At the HSE06 hybrid DFT level, a (10-1) slab of monoclinic Ti4Gd2O11 (C2/c, no. 15) (outermost layer O, subsurface O and Gd, from the bulk band edges) shows an electron affinity of 3.41 eV. At the r2SCAN meta-GGA level, cubic HfMgF6 (Fm-3m, no. 225) shows a nearest neighbours (Mg–F) of 1.98 Å and a nearest neighbours (Hf–F) of 2.00 Å. At the r2SCAN meta-GGA level, a (01-12) slab of corundum-type V2O3 (outermost layer O, subsurface V) shows a tensile surface stress averaged over directions of 0.4 N/m. At the r2SCAN meta-GGA level, a (110) slab of cubic Sn2K2O3 (I213, no. 199) (outermost layer half a layer of O, subsurface O and K2Sn2) shows a mean surface energy of 0.54 J/m², an empty surface states below conduction bottom of 0.97 eV and a mean tensile surface stress averaged over directions of 0.0 N/m. At the r2SCAN meta-GGA level, iron interstitial migration in garnet Al5Y3O12 (Ia-3d, no. 230) (charge state +3, unpaired electrons: 5) shows a migration barrier (in all three dimensions) of 0.91 eV. According to r2SCAN meta-GGA, a (11-1) slab of triclinic Zr3HfO8 (P1, no. 1) (outermost layer half a layer of O, subsurface 2 O and, on the other side, outermost layer half a layer of O, subsurface O and O) has a mean surface energy of 1.34 J/m² and a mean tensile surface stress averaged over directions of 4.2 N/m. According to r2SCAN meta-GGA, rhombohedral SnP3 (R-3m, no. 166) has a nearest neighbours (P–P) of 2.22 Å and a nearest neighbours (Sn–P) of 2.68 Å. According to r2SCAN meta-GGA, Nb2CAs MAX phase (P63/mmc, no. 194) has a nearest neighbours (Nb–C) of 2.23 Å and a nearest neighbours (Nb–As) of 2.67 Å. At the r2SCAN meta-GGA level, a (100) slab of orthorhombic IrYSi (Pnma, no. 62) (outermost layer 2 Y, subsurface Ir and, on the other side, outermost layer Ir, subsurface Si) shows a mean surface energy of 1.88 J/m² and a mean tensile surface stress averaged over directions of 2.4 N/m. According to r²SCAN+rVV10 with HSE06 band edges, a barium vacancy (VBa) in orthorhombic PdBaS2 (Cmcm, no. 63) has a transition level above valence band (0/-2) of 0.54 eV and a transition level below conduction band (0/-2) of 0.66 eV. At the HSE06 hybrid DFT level, magnesium substituting for indium (MgIn) in orthorhombic InAsS3 (Cmc21, no. 36) shows a transition level above valence band (0/-1) of 0.01 eV and a transition level below conduction band (0/-1) of 1.49 eV. At the r²SCAN+rVV10 level, a (110) slab of orthorhombic CdHg2Se2S (Cmc21, no. 36) (outermost layer HgCdSeS, subsurface Hg2Se2) shows an outer atoms move out from slab middle (Se) of 0.12 Å, an outer atoms move out from slab middle (Hg) of -0.18 Å, an outer atoms move out from slab middle (S) of 0.07 Å and an outer atoms move out from slab middle (Cd) of -0.68 Å.